Computed values

When Au6 Hg1 Pt3 Zn2 (space group Cmm2, no. 35) is calculated with DFT-LDA (remark: doubtful: it includes the strain energy of another functional's geometry), the energy relative to the composition-weighted average of PtAu2Zn and PtAu2Hg in their P4mm forms is 19.89 meV atom⁻¹.